Calculated properties

Within LAK, a neutral native Br interstitial (Br$_\text{i}$) in K$_{3}$Cl$_{2}$Br (P-6m2) (supercell size: 24 atoms) (remark: doubtful) is found to have a net spin moment of the cell of 0.333 μB and a largest spin moment on one atom of 0.097 μB.
A neutral Li interstitial in CoGa2O4 (Fd-3m) (28-atom cell) was studied in DFT (PBEsol) (remark: doubtful: the moment doesn't fit the electron count, so bands are partly filled on this k-mesh), where its net spin moment of the cell equals 0.875 μB and its largest spin moment on one atom equals 2.413 μB.
As incorporated on the Si sublattice (As$_\text{Si}$) (next to 3 Ge and 1 Si) in GeSi$_{2}$ (P3m1) (1/16 substitution) was studied in DFT (LDA) (remark: doubtful), where its net spin moment of the cell equals 0.000 μB and its largest spin moment on one atom equals 0.000 μB.
Ag substituting for Cd in MgCdSTe (P3m1) (under +1% of biaxial strain in the (0001) plane (on the ordered crystal's own axes), 25% Ag) was studied in DFT (PBE) (remark: doubtful), where its net spin moment of the cell equals 0.129 μB and its largest spin moment on one atom equals 0.027 μB.
A neutral Pb vacancy defect (Vac$_\text{Pb}$) (next to 3 Br and 3 I) in Pb$_{2}$SnBr$_{2}$I$_{4}$ (P3m1) (supercell size: 36 atoms) was studied in DFT (LDA), where its net spin moment of the cell equals 0.000 μB and its largest spin moment on one atom equals 0.000 μB.
Se incorporated on the I sublattice (Se$_\text{I}$) in Na$_{3}$Cl$_{2}$I (P-3m1) (1/4 substitution) was studied in PBE+D3 (remark: doubtful: the moment doesn't fit the electron count, so bands are partly filled on this k-mesh), where its net spin moment of the cell equals 0.780 μB and its largest spin moment on one atom equals 0.641 μB.
Neutral interstitial Cu (Cu$_\text{i}$) in lithium chloride (LiCl) (R-3m) (32-atom supercell at +1% (111) epitaxial strain) was studied in DFT (PBE), where its net spin moment of the cell equals 1 μB and its largest spin moment on one atom equals 0.623 μB.
Within DFT (PBEsol), a neutral Zn vacancy in Zn4SnSiO8 (I-4) (28-atom cell) is found to have a net spin moment of the cell of 2 μB and a largest spin moment on one atom of 0.256 μB.
Within r²SCAN+rVV10, Hf incorporated on the Sc sublattice (Hf$_\text{Sc}$) in YScTa$_{2}$O$_{8}$ (P2) (1/4 substitution) is found to have a net spin moment of the cell of 1 μB and a largest spin moment on one atom of 0.077 μB.
B substituting for C in 3C-SiC (F-43m) (1 in 27) was studied in MS2 (remark: doubtful: the moment doesn't fit the electron count, so bands are partly filled on this k-mesh), where its net spin moment of the cell equals 0.790 μB and its largest spin moment on one atom equals 0.135 μB.
N incorporated on the O sublattice (N$_\text{O}$) (4-fold site) in M'-yttrium orthotantalate (1/16 substitution) was studied in DFT (r2SCAN), where its net spin moment of the cell equals 1 μB and its largest spin moment on one atom equals 0.528 μB.
Within PBEsol+D3(BJ), Pb incorporated on the Al sublattice (Pb$_\text{Al}$) (next to 4 As) in Al$_{4}$PAs$_{3}$ (Pmm2) (1/16 substitution) (remark: doubtful: the moment doesn't fit the electron count, so bands are partly filled on this k-mesh) is found to have a net spin moment of the cell of 0.767 μB and a largest spin moment on one atom of 0.105 μB.